DFT results

Q: What does r2SCAN meta-GGA give for Zn2PdTi3 (Pmmm)?
A: The ρ is 6.85 g/cc, the signed distance to the hull of all other phases (positive above) is 26 meV/atom, the cohesive energy is 3.87 eV/atom and the density of states at the Fermi energy is 0.63 per eV per atom.

Task: estimate the r2SCAN+rVV10 result for CdAu2SiSe2S2 (C2).
Answer: ρ 6.83 g/cc, signed distance to the hull of all other phases (positive above) 139 meV/atom and cohesive energy 3.51 eV/atom

Q: What does r2SCAN meta-GGA give for Cr47WC48 (P-62m)?
A: The ρ is 6.73 g/cc, the signed distance to the hull of all other phases (positive above) is 93 meV/atom, the cohesive energy is 5.51 eV/atom and the density of states at the Fermi energy is 0.29 per eV per atom.

Task: estimate the DFT (PBEsol) result for Ga3Zr2 (Fdd2).
Answer: ρ 7.41 g/cc, signed distance to the hull of all other phases (positive above) -5 meV/atom and density of states at the Fermi energy 0.50 per eV per atom

Q: What does r2SCAN meta-GGA give for Na (Fm-3m)?
A: The ρ is 1.01 g/cc, the cohesive energy is 1.08 eV/atom and the density of states at the Fermi energy is 0.449 per eV per atom.
Measurements on Na (Im-3m) find a density of 970 kg/m³ (at STP). Measurements on Na (bcc, Im-3m) find a cohesive energy of 1.13 eV per atom.

Task: estimate the r2SCAN+U result for Ni16ZnMg7O32 (I-42m).
Answer: ρ 5.03 g/cc and signed distance to the hull of all other phases (positive above) 33 meV/atom

Q: What does r2SCAN meta-GGA give for YLa3O6 (R-3)?
A: The ρ is 5.71 g/cc, the signed distance to the hull of all other phases (positive above) is 4 meV/atom and the cohesive energy is 7.02 eV/atom.

Task: estimate the r2SCAN meta-GGA result for Hf2RhIn (P4/mmm).
Answer: ρ 12.40 g/cc, signed distance to the hull of all other phases (positive above) 107 meV/atom, cohesive energy 5.69 eV/atom and density of states at the Fermi energy 0.81 per eV per atom